First-principles data

[DFT-r2SCAN] S5TeV2W (Cm, No. 8): magnetic moment per atom = 0.18 μ_B/atom
[DFT-PBEsol] Mn3Nb2Sn (R-3m, No. 166): magnetic moment per atom = 0.51 μ_B/atom